Computed values

With r2SCAN, we obtain for monoclinic Zr₄BiAs₃Se₄ (space group Cm) a volume of 21.7 Å³ per atom. With optB88-vdW, we obtain for NaBaSeF (space group P4/nmm) a hole mass (harmonic mean over directions) of 0.954 m_e. Calculations on orthorhombic AlBN₂ (space group Pmc2₁) (-1% isotropic strain within the (001) plane) with PBEsol yield an energy relative to the unstrained cell of 3.012 meV/atom and a mean in-plane stress, positive in tension of -5.984 GPa. Calculations on monoclinic Ba₂LaLuPd₄P₄ (space group C2/m) with HSE06 yield a theoretical band gap of 0.00 eV. Calculations on rhombohedral Sr₂GeI₆ (space group R3̄m) with LDA yield an energy of formation of -1.56 eV per atom. Calculations on monoclinic In₂Ga₂PSb₃ (space group Cm) (pressurized to 3 GPa) with BLYP yield a volume of 30.8 Å³ per atom. Calculations on monoclinic Ag₂CdSnS₃Se (space group Cm) with HSE06 yield a theoretical band gap of 1.17 eV. With PET-OMat-S (machine-learned potential), we obtain for tetragonal AuInSb₂ (space group P4/mmm) an elastic constant C11 of 44.38 GPa, an elastic constant C12 of 38.52 GPa, an elastic constant C13 of 34.42 GPa, an elastic constant C33 of 57.24 GPa and an elastic constant C44 of -70.64 GPa.